compound & space group & method & result \\
\hline
GeSi8 & P21 & r²SCAN+rVV10 & crystal density 2.67 g/cm^3; E$_{compound}$ − E$_{competing}$ phases 46 meV/atom; cohesive energy of the solid 4.69 eV per atom \\
A15 Mo$_{3}$Ir & - & GGA-PBEsol & G 120 GPa; Young's modulus (Y) 319 GPa \\
tetragonal LiTlMgGeSe$_{4}$ & I-4 & r²SCAN & average volume per atom 26.2 Å3/atom \\
cubic lithium tantalum copper phosphide Li$_{4}$TaCu$_{3}$P$_{4}$ & P-43m & r²SCAN+rVV10 & net magnetization 0.00 μB per atom \\